1. Cs3SbO [P-4m2]: r2SCAN net spin moment 0.0 μB per atom
2. trigonal Gd3O4 [P-3m1]: r2SCAN net spin moment 0.0 μB per atom
3. tetragonal Na2MgSnSe4 [P4/nbm]: r²SCAN+rVV10 net spin moment 0.0 μB per atom
4. cubic LiIrAl2 [Fm-3m]: r²SCAN+rVV10 net spin moment 0.0 μB per atom
5. tetragonal SnBr2F2 [I4/mmm]: rev-vdW-DF2 net spin moment 0.0 μB per atom
6. orthorhombic YAl3C3 [Pbca]: r2SCAN net spin moment 0.0 μB per atom
7. orthorhombic Ni3Sb [Cmcm]: r2SCAN net spin moment 0.0 μB per atom
8. MgInO(PO4) [Pnma]: r²SCAN+rVV10 net spin moment 0.0 μB per atom
9. Zn2TiO4 [I-42d]: r²SCAN+rVV10 net spin moment 0.0 μB per atom
10. orthorhombic CsCdThPSe2 [Cmcm]: r²SCAN+rVV10 net spin moment 0.0 μB per atom
11. cubic Li3TaTe4 [I-43m]: r2SCAN net spin moment 0.0 μB per atom
12. trigonal Pb5Ta4O15 [P-3c1]: r2SCAN net spin moment 0.0 μB per atom
13. ThBi2 [Pnma]: r²SCAN+rVV10 net spin moment 0.0 μB per atom
14. cubic FeNiAl2 [Fm-3m]: r2SCAN net spin moment 0.0 μB per atom
15. tetragonal GeB39P40 [P-4]: r²SCAN+rVV10 net spin moment 0.0 μB per atom
16. tetragonal MgTa2F12 [I41/amd]: r2SCAN net spin moment 0.0 μB per atom
17. Ni9Zn2Ga7 [Cmmm]: r2SCAN net spin moment 0.0 μB per atom
18. Th2ScSi2 [P4/mbm]: r2SCAN (remark: the magnetic order is undecided) net spin moment 0.1 μB per atom
19. PaPo2 [P-3m1]: r²SCAN+D4 net spin moment 0.0 μB per atom
20. monoclinic Cu2In2SiS6 [Cc]: HSE06 net spin moment 0.0 μB per atom
21. tetragonal NdEuON [P4/mmm]: r2SCAN (remark: 4f moments left out) net spin moment 1.7 μB per atom
22. rhombohedral Hf2Al2C3Bi [R-3m]: r2SCAN net spin moment 0.0 μB per atom
23. monoclinic Na2PdPtIn [P2/m]: r²SCAN+rVV10 net spin moment 0.0 μB per atom
24. tetragonal Cs2CuPdI5 [P4/mmm]: r2SCAN net spin moment 0.0 μB per atom